Formula, System, Functional, Remark, Reaction energy from total electronic energies [eV], "Δ_rG at 200 °C, p_i = 1 bar for every gas [eV]", "Δ_rG at 300 °C, p_i = 1 bar for every gas [eV]", "Δ_rG at 400 °C, p_i = 1 bar for every gas [eV]"
reaction 7/3 IrAl(s) + IrCl(CO)3(g) → Al2O3(s) + 10/3 Ir(s) + 3 C(s) + 1/6 [AlCl3]2(g), -, RPBE//rev-vdW-DF2, "this method missed its lab check, putting depositions too far uphill", -5.84, -4.38, -4.09, -3.80
reaction 2 AlH3(N(CH3)3)(g) + MoO2F2(g) → Mo(s) + 2 AlF(g) + 4/3 N(CH3)3(g) + 2 CO(g) + 6 H2(g) + 1/3 N2(g), -, optB88-vdW//rev-vdW-DF2, "this method missed its lab check, putting depositions too far uphill", 4.96, -1.43, -2.58, -3.73
reaction Ru(MeCp)2(g) + 24 H2O(g) → Ru(s) + 12 CO2(g) + 31 H2(g), -, RPBE//rev-vdW-DF2, "this method missed its lab check, putting depositions too far uphill", 9.91, -4.60, -6.49, -8.47
reaction TaCp(CO)4(g) + 4 SiH2I2(g) → TaSi2(s) + 2 SiI4(g) + 5/2 C2H4(g) + 4 CO(g) + 3/2 H2(g), -, rev-vdW-DF2, "this method missed its lab check, putting depositions too far uphill", 2.14, -0.93, -1.57, -2.20
reaction CoCp(CO)2(g) + 2/3 Si3H8(g) → CoSi2(s) + 5/2 C2H2(g) + 2 CO(g) + 8/3 H2(g), -, rev-vdW-DF2, "this method missed its lab check, putting depositions too far uphill", 5.11, 1.19, 0.47, -0.26
reaction Mo(C6H6)2(g) + 2 SiH3CH3(g) → MoSi2(s) + 2 C6H6(g) + C2H2(g) + 5 H2(g), -, RPBE//rev-vdW-DF2, "this method missed its lab check, putting depositions too far uphill", 0.64, -2.72, -3.31, -3.91
reaction Ru(acac)3(g) + 6 Al(CH3CH(CH2)CH3)3(g) → RuAl6(s) + Hacac(g) + 2 CH3CHCHC(CH3)O(g) + 18 CH3C(CH2)CH3(g) + 11/2 H2(g) + 2 H2O(g), "Hacac: acetylacetone (enol), acac: acetylacetonate", rev-vdW-DF2, "this method missed its lab check, putting depositions too far uphill", 9.27, -8.68, -11.97, -15.26
reaction Ti(CH3)Cl3(g) + 4 Si2Cl6(g) + 2 H2(g) → TiSi2(s) + 6 SiCl4(g) + CH4(g) + 3 HCl(g), -, optB88-vdW//rev-vdW-DF2, "this method missed its lab check, putting depositions too far uphill", 1.59, 0.08, -0.23, -0.52
the reaction 16 TiAl(s) + TiCpCl3(g) → 8 TiAl2(s) + 3/2 TiCl2(s) + 5/2 TiH2(s) + 5 TiC(s), -, r2SCAN+rVV10//rev-vdW-DF2, "this method missed its lab check, putting depositions too far uphill", -12.79, -11.48, -11.11, -10.76
the reaction Rh(CH2CHCH2)(CO)2(g) + 21/2 H2O2(g) → Rh(s) + 5 CO2(g) + 13 H2O(g), -, r2SCAN+rVV10//rev-vdW-DF2, "this method missed its lab check, putting depositions too far uphill", -35.11, -39.14, -39.94, -40.72
reaction AlH3(N(CH3)3)(g) → AlN(s) + 3 CH4(g), -, optB88-vdW//rev-vdW-DF2, "this method missed its lab check, putting depositions too far uphill", -4.94, -6.04, -6.27, -6.50
reaction Cu(P(CH3)3)(acac)(g) + 34 Al(CH3)2Cl(g) → CuAl2(s) + 15 AlH(CH3)2(g) + 17 Al(CH3)Cl2(g) + P(CH3)3(g) + CH2CCHCCH(g) + 3/2 C2H2(g) + 2 CO(g) + 16 CH3(g), acac: acetylacetonate, r2SCAN+rVV10//rev-vdW-DF2, "this method missed its lab check, putting depositions too far uphill", 49.92, 34.31, 31.79, 29.25